Computed values

Task: estimate the r2SCAN result for Sc3Ir3Ge2Si (P-62m, #189) (remark: metallic, and in good metals electrons carry most of the heat).
Answer: Pugh's ductility index (B/G) 1.73, compressional wave velocity 5.60 km/s, v_t 3.20 km/s, average speed of sound 3.55 km/s, Debye temperature (Θ_D) 419 K and κ_L,min 1.0 W/mK

Task: estimate the r2SCAN result for Dy2Co3Ga9 (Cmcm, #63).
Answer: 5d-projected electron count per Dy site in the occupied bands 2.4, DOS-weighted average of E − E_F over occupied Dy 5d states -2.80 eV, 3d-projected electron count per Co site in the occupied bands 8.0, DOS-weighted average of E − E_F over occupied Co 3d states -1.45 eV, 4s-projected electron count per Ga site in the occupied bands 1.0 and DOS-weighted average of E − E_F over occupied Ga 4s states -6.65 eV

Q: What does r2SCAN give for MgHf4Zr5 (P4/mmm)?
A: The spectral reflectance R(λ) at 450 nm is 53 %, the spectral reflectance R(λ) at 550 nm is 57 %, the spectral reflectance R(λ) at 633 nm is 60 % and the spectral reflectance R(λ) at 650 nm is 61 %.

Task: estimate the r2SCAN+U result for MgCr2O2(PO4)2 (P1, #1).
Answer: bulk modulus B 120 GPa

Q: What does r2SCAN give for Sc4PdPt2Ag (R-3m)?
A: The 3d-projected electron count per Sc site in the occupied bands is 1.8, the DOS-weighted average of E − E_F over occupied Sc 3d states is -2.59 eV, the 4d-projected electron count per Pd site in the occupied bands is 9.3, the DOS-weighted average of E − E_F over occupied Pd 4d states is -3.67 eV, the 5d-projected electron count per Pt site in the occupied bands is 9.0 and the DOS-weighted average of E − E_F over occupied Pt 5d states is -3.81 eV.

Q: What does r2SCAN+U give for V5W3O20 (P-1, #2)?
A: The μ_0M is 0.099 T.

Q: What does r2SCAN give for RbC3O3N7 (Pca21, #29)?
A: The m_e* is 12.00 m_0.

Task: estimate the r2SCAN result for WCo3 (I4/mmm, #139).
Answer: plasma frequency 4.49 eV, Fermi velocity v_F (rms) 3.95 ×10⁵ m/s, figure of merit ρ_0λ 10.5 ×10⁻¹⁶ Ω m², minimum plasma frequency 4.33 eV, largest principal plasma frequency 4.77 eV and ρ_0λ along the best axis 9.02 ×10⁻¹⁶ Ω m²

Task: estimate the r2SCAN result for Mn2WSi (P4/mmm, #123).
Answer: zz component of the Si electric-field-gradient tensor in its principal axis system -1.85 ×10²¹ V/m² and η_Q(Si) 0.00

Task: estimate the r2SCAN with spin–orbit coupling result for VPd5Zn (P4/mmm, #123).
Answer: magnetic anisotropy constant K 0.072 MJ/m³ and magnetocrystalline energy 0.048 meV per magnetic atom

Q: What does r2SCAN give for Co7P4 (P-6m2, #187)?
A: The Co 3d partial density of states at the Fermi level per eV per Co atom is 0.49 and the P 3p partial density of states at the Fermi level per eV per P atom is 0.11.

Q: What does r2SCAN give for TiSnF6 (C2/m, #12)?
A: The conduction-band effective mass at 19° from [101] is 4.3 m_0, the effective electron mass in the b direction is 9.5 m_0 and the conduction-band effective mass at 15° from [10−1] is 10 m_0.